DFT results

Task: estimate the r2SCAN+rVV10 result for an O dangling bond (backed by two Hf) with F in place of the O near the interface of amorphous HfO2 on monolayer WS2 (in the amorphous HfO$_{2}$, 1.4 Å away from interface 2) (remark: one site in one model; shallow levels aren't counted).
Answer: stable charge state q for all Fermi levels in the gap of the WS$_{2}$ monolayer 0.00 e